DFT results

At the r2SCAN level, the (20$\bar{2}$1) facet of hexagonal CoRu [P6$_{3}$/mmc, hexagonal] shows a surface energy per unit area of 2.47 J/m2.

According to r2SCAN, tetragonal Ti$_{3}$WN$_{6}$ [P4/nmm, tetragonal] has an E$_{form}$ of -1.24 eV atom⁻¹.

According to r2SCAN, trigonal TcCo$_{2}$Ru [P3m1, trigonal] has an atomic volume of 12.6 Å^3/atom.

According to r2SCAN+rVV10, monoclinic BiAuSc$_{2}$O$_{6}$ [C2/m, monoclinic] has an E$_{form}$ of -2.20 eV atom⁻¹.

At the r2SCAN level, tetragonal ScV$_{2}$Ge [P4/mmm, tetragonal] shows an atomic volume of 17.0 Å^3/atom.

According to RPBE, orthorhombic Cs$_{2}$KLi$_{2}$I$_{5}$ [Pnma, orthorhombic] (compare: mixture) has a RPBE equilibrium volume of 53.03 Å^3/atom and an energy of formation E$_{f}$ at the RPBE level of -1.403 eV atom⁻¹.

According to r2SCAN, h-YMnO$_{3}$ [P6$_{3}$cm, hexagonal] has a magnetisation with non-collinear order allowed of 0.00 T and a m$_{net}$ per magnetic atom (spins free to rotate) of 0.00 Bohr magnetons.

At the r2SCAN level, rhombohedral CaIn$_{2}$TiO$_{6}$ [R3, rhombohedral] (nonmagnetic calculation) shows an E$_{form}$ of -2.62 eV atom⁻¹.